DFT results

When a Cl atom (bonded to Nb, and to Hf of the surface; Cl-Nb 2.58 Å, Cl-surface Hf 2.81 Å) of intact adsorbed NbCl5 on hydroxylated monoclinic HfO2(-111), with 2.3 terminal OH and 2.3 bridging OH per nm² (coverage 0.76 per nm²) is calculated with PBEsol ΔSCF on r2SCAN+rVV10 geometries (remark: not checked against measurements; a bond of the surface opens), the E_B(Cl 2p3/2) minus mean E_B of the 5 Cl bonded to Nb in gaseous NbCl₅ is -2.17 eV.
When a Cl atom (bonded to Si of the surface; one of 3 alike) of reacted NbCl5 (split into Cl2Nb (on Si) and 3 × Cl (on Si)) on bare Si(100), with buckled dimers (p(2×2)) (coverage 0.85 per nm²) is calculated with PBEsol ΔSCF on r2SCAN+rVV10 geometries (remark: not checked against measurements; other products may be lower), the E_B(Cl 2p3/2) minus mean E_B of the 5 Cl bonded to Nb in gaseous NbCl₅ is -1.98 eV.
We ran HSE06 ΔSCF on r2SCAN+rVV10 geometries on a Cl atom (in Cl5Si2; bonded to Si) of the adsorbed product of the step O-H* + Si2Cl6 → O-Si(SiCl3)Cl2* + HCl (SiCl3 = trichlorosilyl) on hydroxylated hexagonal La₂O₃(0001) (10.0 OH/nm²) (0.83 nm⁻² coverage) (remark: not checked against measurements; one of several forms of this termination; the surface is metastable, as it has a lower form; the product may have lower forms; a little less sure, as it converged slowly) and found that its Cl 2p3/2 binding energy shift relative to Cl bonded to Si in gas-phase Si₂Cl₆ is -4.59 eV.
We ran HSE06 ΔSCF on r2SCAN+rVV10 geometries on a Cl atom (in AlCl2; bonded to Al; one of 2 alike) of the adsorbed product of the step O-H* + AlCl3 → O-AlCl2* + HCl on hydroxylated wurtzite ZnO(101̄0) bearing terminal OH, bridging OH and H₂O at 3.0, 3.0 and 3.0 per nm² respectively (0.75 nm⁻² coverage) (remark: not checked against measurements; the product may have lower forms) and found that its Cl 2p3/2 binding energy shift relative to Cl bonded to Al in gas-phase AlCl₃ is -2.76 eV.
We ran r2SCAN ΔSCF on r2SCAN+rVV10 geometries on a Cl atom (bonded to Cl, and to Al of the surface) of intact adsorbed Cl2 on bare (101̄0) face of AlN (1.08 nm⁻² coverage) (remark: not checked against measurements; at best metastable, as a reacted form is lower; less sure, as electrons probably drifted into a level that the hole pulls down) and found that its Cl 2p3/2 BE shift (reference: Cl attached to Cl in Cl₂ vapor) is -3.00 eV and its Cl 2p3/2 final-state shift with respect to Cl bound to Cl in gas-phase Cl₂ is -2.74 eV.
When a Cl atom (bonded to Mo, and to Ta of the surface; Cl-Mo 2.52 Å, Cl-surface Ta 2.46 Å; one of 2 alike) of intact adsorbed MoCl5 on clean, distorted cubic TaN(100) surface (0.65 nm⁻² coverage) is calculated with r2SCAN ΔSCF on r2SCAN+rVV10 geometries (remark: not checked against measurements; the thin slab distorts; the surface is metastable, as it has a lower form; may be in another magnetic state; the slab is probably too thin, so it may be 0.4 eV off), the Cl 2p3/2 BE shift (after adding the work function of the surface without adsorbates, reference: Cl attached to H in HCl vapor) is -5.12 eV, the Cl 2p3/2 BE shift, initial-state part (adsorbate-free surface WF added, reference: Cl bonded to H in gas-phase HCl) is -1.25 eV and the electronic relaxation part of the work-function-corrected chlorine 2p3/2 XPS shift vs. Cl attached to H in HCl vapour (Φ of the adsorbate-free surface added) is -3.87 eV.